Computed values

formula & space group & theory & remark & calculated band-gap energy [eV] \\
\hline
barium diselenide (BaSe$_{2}$) & I4/mmm & HSE06 hybrid DFT & - & 1.98 \\
CaO$_{6}$TeZr & P312 & HSE06 hybrid DFT & - & 4.56 \\
AgNiNpO$_{6}$ & P$\bar{3}$1c & r2SCAN+U & - & 0.00 \\
erbium hydroxide (Er(OH)$_{3}$) & P6$_{3}$/m & HSE06 hybrid DFT & 4f levels left out & 5.51 \\
Ag$_{2}$FeO$_{8}$RbV$_{2}$ & P$\bar{3}$ & HSE06 hybrid DFT & - & 3.21 \\
AgMgCr4Se8 & F-43m & HSE06 hybrid DFT & - & 0.00 \\
IrO$_{4}$Sc & P2$_{1}$/c & HSE06 hybrid DFT & - & 1.20 \\
Ca2CrVO6 & P21/c & HSE06 hybrid DFT & - & 2.02 \\
GeHgSe & P3m1 & GW (G₀W₀@HSE06) & - & 0.77 \\
La4PtTe3 & Cmmm & HSE06 hybrid DFT & - & 0.00 \\
Ba2GeTe2S2 & P21/m & HSE06 hybrid DFT & - & 1.61 \\
GdLa$_{2}$O$_{3}$ & P$\bar{3}$m1 & HSE06 hybrid DFT & - & 0.00 \\
BaGe$_{2}$In$_{6}$ & P4/mmm & HSE06 hybrid DFT & - & 0.00 \\
Sr3Cu2O4I2 & I4/mmm & HSE06 hybrid DFT & - & 2.03 \\
Y6Si2BiTe3 & C2/m & r2SCAN+rVV10 & - & 0.00 \\
AtBi$_{3}$O$_{4}$ & P4/mmm & HSE06 hybrid DFT & - & 1.25 \\